Calculated properties

crystal & symmetry & functional & remark & density of states within about 0.4 eV of the Fermi level [states/eV per atom] \\
\hline
YbHg & Pm-3m, No. 221 & r2SCAN+D4 & doubtful: the average over energy may be far from the value at the Fermi level itself, and can even change the other way & 4.947 \\